formula	space group	system	method	result
MnWO5	P4/n	-	PBE+U	largest spin moment on one atom 3.160 μB
rhombohedral LuTlPI	R3m, No. 160	under biaxial strain of -3.6% in the (0001) plane	HSE06@PBE	calculated smallest direct gap 3.203 eV